Calculated properties

crystal & space group & system & method & remark & result \\
\hline
otherwise Cl-covered Si(001)-2×1 & - & reaction AsH3(g) → AsH2* + H* (dissociative adsorption) at the two atoms of one dimer (bare Si and bare Si), 2.36 nm² cell & transition-state theory on rev-vdW-DF2//r2SCAN+rVV10 & r2SCAN+rVV10 missed its lab check on barriers & log10(rate/s⁻¹) per free site from the gas at 1 Torr, 800 °C 4.5; log10(rate/s⁻¹) per free site from the gas at 1 Torr, 1000 °C 4.3; log10 of the rate constant in s⁻¹ from the adsorbed state at 400 °C 9.3; log10 of the rate constant in s⁻¹ from the adsorbed state at 600 °C 10.1; log10 of the rate constant in s⁻¹ from the adsorbed state at 800 °C 10.6; log10 of the rate constant in s⁻¹ from the adsorbed state at 1000 °C 10.9 \\
gaseous Al(CF3)Cl2 & - & name: dichloro(trifluoromethyl)aluminium & B2GP-PLYP-D3(BJ)//ωB97X-D3(BJ) & - & vertical ionization energy 11.82 eV; first adiabatic ionization energy 10.53 eV \\
SiO$_{2}$ (amorphous, Si-CH$_{3}$ coverage 4.1 nm⁻²) & - & etch step (*O)2Si(CH3)2 + HF(g) + NH3(g) → (*O)2SiF(CH3) + CH4(g) + NH3(g) (HF replacing CH3, with NH3 as the proton's relay), Si center, neighbors before reaction O (1.64 Å), O (1.65 Å), C (1.84 Å) and C (1.85 Å), scission of the 1.84 Å bond, 1.45 nm² cell & r2SCAN+rVV10 & not checked against measurements; a better way to the gas may need less; may include the release of crowding strain; one patch of a glass that a learned potential made; one site of one small amorphous model & E(both gaseous products desorbed) − E(both adsorbed) 0.43 eV \\
isolated neutral Mg–Sb atom pair & - & lowest-lying state found, measured from the free-atom dissociation limit & scalar-relativistic MP2 & not checked against measurements; less sure, as one determinant describes the pair poorly & interaction energy at a separation of 2.4 Å 0.241 eV \\
non-crystalline In–Ga–Zn oxide with [In]:[Ga]:[Zn] = 2:1:2 & - & Zn atom (bonded to 4 O; 3.96 Å from the defect) at an O vacancy (charge +2; the missing O was bonded to 2 In and 1 Zn; nearest metals In at 2.1 Å, In at 2.4 Å, Zn at 2.7 Å, Ga at 3.1 Å and Zn at 3.4 Å) & r2SCAN meta-GGA & not checked against measurements; a learned potential made the glass; without the cell's charged background, about 0.2 eV higher per unit of positive charge; with the core hole its sign may differ & initial-state chemical shift of the Zn 1s binding energy from its mean in the defect-free film 0.11 eV; change in the atom's initial-state Zn 1s binding energy on introducing the defect 0.01 eV \\
single antimony atom substituted into the molybdenum lattice 4.4 Å beneath the (110) face & - & - & rev-vdW-DF2 & - & height of Sb relative to the top atomic plane of the clean surface -4.37 Å; off-site relaxation distance of antimony 0.00 Å; minimum Sb–Mo interatomic distance 2.78 Å; Bader net atomic charge Q(Sb) -0.33 e; maximal displacement magnitude among host atoms 0.09 Å \\
CaNi$_{2}$P$_{2}$ & I4/mmm, No. 139 & J ⟂ [100] within the (001) surface plane, single crystal, Fuchs-Sondheimer-type diffuse surfaces with p = 0 & r2SCAN + a Boltzmann size-effect model & not checked against measurements; its bulk resistivity comes from a calculation that missed its lab check & thin-film resistivity at 295 K and 5 nm thickness 33.1 μΩ-cm; thin-film resistivity at 295 K and 10 nm thickness 26.5 μΩ-cm; thin-film resistivity at 295 K and 20 nm thickness 22.4 μΩ-cm \\
clean β-Ga$_{2}$O$_{3}$(010) & - & ligand transfer O* + COCl2 → O-COCl* + Cl*, which hands Cl to a top Ga atom (originally bonded to 3 O), A = 1.37 nm² per surface cell & r2SCAN+rVV10 & the surface is metastable, as it has a lower form & d(Cl–Ga) of the new bond in the product 2.16 Å; d(C–O) of the new bond in the product 1.28 Å \\
clean (111) surface of Cu & - & reaction SiH2Cl* → SiH2* + Cl* (further dissociation; following SiH2Cl2 → SiH2Cl* + Cl*; the grafted Si is bonded to three Cu of the surface), lateral cell area of 0.88 nm² & transition-state theory on rev-vdW-DF2//r2SCAN+rVV10 & not checked against measurements & log10 of the rate coefficient for crossing the barrier, in s⁻¹, at 100 °C 7.9; log10 of the rate coefficient for crossing the barrier, in s⁻¹, at 200 °C 8.9; log10 of the rate coefficient for crossing the barrier, in s⁻¹, at 300 °C 9.5; log10 of the rate coefficient for crossing the barrier, in s⁻¹, at 400 °C 9.9 \\
isolated slab with 5 metal-atom layers built from bulk P21/c HfO$_{2}$ in the (111) orientation & - & 1 NH$_{3}$ adsorbed on each surface per 49 Å² cell & LDA on r2SCAN+rVV10 geometries & not checked against measurements; sensitive to the arrangement of H & absolute difference in E$_{vac}$ between the top and bottom surfaces 0.00 eV \\
bare amorphous InGaZnO4 & - & etch step CH2F2(g) → CH2F (on 1 O) + F (on 2 Zn) (CH2F2 breaking its C-F bond), 1.16 nm² cell & HSE06-D3(BJ)//r2SCAN+rVV10 & not checked against measurements; one patch of a glass that a learned potential made & adsorption energy ΔE$_{ads}$ of the unreacted species (more negative = more strongly bound) -0.73 eV; E$_{rxn}$ (product minus isolated reactants) -1.65 eV \\
ZrO2 & P42/nmc & As on O's site, in the growth that favours it most, with chemical potentials relative to the elements of -0.21 eV for As and -4.35 eV for O & r2SCAN with HSE06 band edges & an unsure finite-size correction; not checked against measurements & charge-state +7 formation energy (E$_{F}$ at the VB maximum) -17.70 eV; charge-state +5 formation energy (E$_{F}$ at the VB maximum) -11.54 eV; formation energy with the Fermi level at midgap 2.28 eV \\
Zr & P63/mmc & Si migration by the vacancy mechanism, on Zr's site, paired with a vacancy of Zr & r2SCAN meta-GGA & not checked against measurements & barrier to migration parallel to the (001) plane 1.26 eV; upper-bound activation energy for migration in three dimensions 1.37 eV; highest transition-state energy among the impurity hops, referenced to the ground-state impurity–vacancy complex 1.26 eV; vacancy–solute binding energy, positive for attraction 0.17 eV \\
gas-phase reaction CoCp(CO) + Si(NH2)(OSiH3)3 → CoH(NHSi(OSiH3)3)Cp(CO) & - & second reactant: a molecular model of an amino group on oxide; surface modeled: silicon oxynitride & PW6B95-D3(BJ)//ωB97X-D3(BJ) & not checked against measurements & reaction enthalpy ΔH$_{r}$ (298 K) 40.3 kJ mol⁻¹ \\
β-Si3N4(0001) with 6.0 NH2 and 6.0 NH per nm² & - & band of the antisymmetric N-H stretch of hydrogen-bonded NH2 bonded to N (mixed with the N-H stretch of NH bonded to Mo and N; one mode per cell) at the reacting site after the step N-MoF5* + N2H4 → N-MoF4(NHNH2)* + HF (earlier: MoF6 binds at N-H and loses F as HF; one surface proton had also moved), 1.5 nm² cell & r2SCAN+rVV10 & such values missed their lab check in r2SCAN+rVV10; the product may have lower forms; rough for a hydrogen-bonded group & anharmonic frequency (Morse estimate) 3354 cm^-1 \\
CaNi4B & P6/mmm & r2SCAN structure & PBEsol + Boltzmann transport with a constant mean free path & the same calculation in r2SCAN missed its lab check & 1/(e·abs(mean R$_{H}$)) at 295 K 5.60 ×10²² cm⁻³; Hall mobility per nanometre of carrier mean free path (T = 295 K) 0.650 cm2/V·s \\
Si-N bond breaking by H2O (NH$_{3}$-assisted, aqueous, Si3N4 cluster model Si(NH$_{2}$)$_{3}$-NH$_{2}$) & - & 3 added explicit waters, c(etchant) = 1 mol/L, along the associative path & r2SCAN-D4/SMD//B3LYP-D4 & this method missed its lab check & ΔG of the reactant complex vs. separated reactants (25 °C) 10.2 kJ mol⁻¹; free energy of intermediate 1 (adduct) at 25 °C with respect to the separated reactants 51.9 kJ mol⁻¹; Gibbs free energy of the second intermediate (adduct) relative to the separated reactants at 25 °C -6.1 kJ mol⁻¹; Gibbs free energy of the third intermediate (adduct) relative to the separated reactants at 25 °C -6.0 kJ mol⁻¹; G(TS3, Si-N breaking) − ΣG(isolated reactants) at 25 °C -4.4 kJ mol⁻¹; Gibbs free energy of the product complex relative to the separated reactants at 25 °C -59.9 kJ mol⁻¹ \\
clean Nb(110) slab & - & etch step CH3Cl(g) → CH3 (on 3 Nb) + Cl (on 3 Nb) (CH3Cl breaking its C-Cl bond), A = 1.23 nm² per surface cell & rev-vdW-DF2//r2SCAN+rVV10 & not checked against measurements & adsorption energy E$_{ads}$ prior to reaction, with negative values for exothermic adsorption -0.72 eV; energy change from the separated reactants to the product -3.68 eV \\
the reaction Si2H6* → SiH3SiH2* + H* on Rh(111) precovered with 1.9 acac per nm² & - & 1.57 nm² cell, acac: acetylacetonate & harmonic transition-state theory on rev-vdW-DF2 & this method missed its lab check on clean surfaces' barriers; an adsorbed state may be short-lived; only a state on top of the layer, and a chemisorbed one may have been missed; it may split as it lands; the saddle is mainly another motion than the bond's breaking & base-10 logarithm of the forward reaction rate constant in s⁻¹ at 200 °C 6.7; base-10 logarithm of the forward reaction rate constant in s⁻¹ at 300 °C 7.5; base-10 logarithm of the forward reaction rate constant in s⁻¹ at 400 °C 8.0 \\
the aqueous reaction HF + GeH3(GeH3) → GeH2F(GeH3) + H2 & - & undissociated molecules at 1 mol/L in pure water, no explicit solvent & PBE0-D3(BJ)/SMD//B3LYP-D4 & checked against only a few measurements; the continuum hydrates HF too weakly & G(products) − G(reactants) at 25 °C -21.7 kJ mol⁻¹ \\
NiSi & Pnma & Zn on Si's site & r2SCAN meta-GGA & - & q$_{Bader}$(Zn) 0.33 e; local magnetic moment on Zn 0.0 μ_B; relaxation volume ΔV$_{rel}$ 1.2 Å^3; shortest Zn-Ni interatomic distance 2.38 Å; shortest Zn-Si interatomic distance 2.65 Å \\
porous organosilicate glass (SiCOH) with two methyl groups to three Si (modelled as Si27C18O45H54) & - & one Ar atom & transition-state theory on r2SCAN+rVV10 & not checked against measurements; the glass is a bond-switching model; may be far too high, as there is hardly a barrier; uncertain by an order of magnitude or more; a real film may be far more permeable; in some cells the top is approximate, as no saddle converged & log10 permeability in mol/(m s Pa) at 25 °C (dilute-gas limit, median of 5 cells) -11.3; log10 permeability in mol/(m s Pa) at 200 °C (dilute-gas limit, median of 5 cells) -11.7; log10 permeability in mol/(m s Pa) at 400 °C (dilute-gas limit, median of 5 cells) -12.0 \\
amorphous In-Ga-Zn oxide (In:Ga:Zn = 5:1:3) & - & O atom (neighbours Zn at 1.95 Å (which has 4 O), Zn at 1.96 Å (4 O), Zn at 2.04 Å (5 O), In at 2.32 Å (5 O); 3.3 Å from the defect) at an O vacancy (charge +1; the missing O was bonded to 2 In, 1 Ga and 1 Zn; nearest metals In at 2.1 Å, Zn at 2.3 Å, In at 2.6 Å, In at 3.2 Å and Ga at 3.2 Å) & HSE06 on r2SCAN geometries & a learned potential made the glass; it may ionize in a larger cell; this form is never the stable one in HSE06 & atomic s spin population ρ$_{s}$ in the PAW sphere 0.009 electrons; α minus β p-electron population in the atom's PAW sphere 0.068 electrons \\
2H-WSe$_{2}$ (P63/mmc) containing 2.0×10²¹ cm⁻³ substitutional Nb_W defects (12.5% of W sites) & - & layered bulk, neutral dopants in a periodic supercell, undoped r2SCAN+rVV10 lattice parameters, without SOC & LAK on r2SCAN+rVV10 geometries & not checked against measurements & Fermi level position below the VBM in a rigid-band model of the undoped host with the same number of holes 0.466 eV; g(E$_{F}$) of the undoped host in the rigid-band model at equal hole concentration 1.1e+22 per eV per cm³ \\
ZrO$_{2}$:La,Ta (6.25 and 6.25 cat%, respectively) in the monoclinic P21/c phase & - & lattice-matched to the polar phase's (001) plane under +2% biaxial strain, own minimum-energy orientation, cation disorder from a single Zr$_{28}$La$_{2}$Ta$_{2}$O$_{64}$ SQS & DFT (PBEsol) & not checked against measurements & pseudocubic lattice parameter, shortest axis 5.174 Å; median of the three pseudocubic lattice parameters 5.188 Å; largest of the three pseudocubic cell lengths 5.382 Å \\
ScAl7N8 & Cm & B on Sc's site, an ordered alloy, in the growth that favours it most, with chemical potentials relative to the elements of -1.72 eV for B and -3.33 eV for Sc & r2SCAN with HSE06 band edges & the host itself is unstable; the chemical potentials are unsure; not checked against measurements & charge-state 0 formation energy (E$_{F}$ at the VB maximum) 0.52 eV; charge-state -1 formation energy (E$_{F}$ at the VB maximum) 6.14 eV; charge-state -2 formation energy (E$_{F}$ at the VB maximum) 12.06 eV; formation energy with the Fermi level at midgap 0.52 eV \\
Σ9 (221)[1-10] symmetric tilt grain boundary in rock-salt ZrN & - & - & r2SCAN meta-GGA & - & distance from the centre of the largest interstitial void to the nearest atomic nucleus 2.23 Å \\
SiO$_{2}$ layer on the (001) surface of silicon & - & O atom (bonded to 2 Si at 1.61 to 1.62 Å with an angle of 139°; 5.7 Å into the amorphous SiO2 from the interface) in a stack & r2SCAN ΔSCF on HSE06 geometries & atoms' shifts narrowly missed their lab check; one small model of the interface & O 1s CLS vs. mean BE inside a-SiO$_{2}$ -0.03 eV \\
Al3Sc & Pm-3m & randomly placed interstitial O atoms, 5.8 per 100 lattice sites & r2SCAN on PBEsol geometries & - & rough proportion of the projected density of states (PDOS) at the Fermi energy due to scandium 67 %; rough proportion of the projected density of states (PDOS) at the Fermi energy due to aluminum 30 %; rough proportion of the projected density of states (PDOS) at the Fermi energy due to oxygen 3 % \\
the reaction Ir(MeCp)(cod)* → Ir(cyclo[C(CH2)CHCHCHCH])(cod)* + H* on Ir(111) precovered with 1.2 (MeCp) per nm² & - & 1.61 nm² cell, cod: 1,5-cyclooctadiene & r2SCAN+rVV10//rev-vdW-DF2 & the same calculation in rev-vdW-DF2 missed its lab check on clean surfaces' barriers; it binds differently on the clean surface & difference in gas-referenced transition-state energy between the covered and clean surfaces (covered − clean) 0.44 eV \\
aqueous half-reaction [MoO2F3(H2O)]⁻ + H⁺ + e⁻ ⇌ [MoOF3(OH)(H2O)]⁻ & - & - & r2SCAN-D4/SMD//B3LYP-D4 with no outer waters & the same calculation in ωB97M-V/SMD missed its lab check; the method's mean absolute error on like measurements is 0.26 V & E°_red (vs. SHE) -0.17 V \\
wurtzite GaN with 8.33% Sr and 8.33% Ge on the cation sublattice & - & unstressed single-domain crystal, disorder represented by a single Ga$_{40}$Sr$_{4}$Ge$_{4}$N$_{48}$ quasirandom cell & r2SCAN+rVV10 & - & clamped-ion term e33^(0) -0.82 C m⁻²; e33^int 1.62 C m⁻²; elastic constant C33 without internal-strain relaxation 413 GPa \\